Computed values

Compound  Space group  Case  Method  net spin moment [μB per atom]
CuCo  P2/m, #10  -  PBE  0.8
TiCl3  -  two-dimensional crystal  PW91  0.2